YIn2GaN4 (Cm) by HSEsol -> calculated widest gap near the Fermi level 1.424 eV, calculated gap between filled and empty levels 1.424 eV
tungsten diselenide (WSe2), neutral vacancy on the Se sublattice in a sheet, 36-atom cell by HSE06 hybrid DFT -> calculated widest gap near the Fermi level 1.811 eV, calculated gap between filled and empty levels 1.811 eV
CdHgSSe (R3m) by HSEsol -> calculated widest gap near the Fermi level 0.732 eV, calculated gap between filled and empty levels 0.732 eV
MgZnO2 (R-3m), neutral vacancy on the O sublattice (next to 6 Zn), 32-atom cell by DFT (PBE) -> calculated widest gap near the Fermi level 1.400 eV, calculated gap between filled and empty levels 1.400 eV; vs expt.: Mg0.5Zn0.5O (alloy): band gap = 4.5 eV (film, metastable solid solution)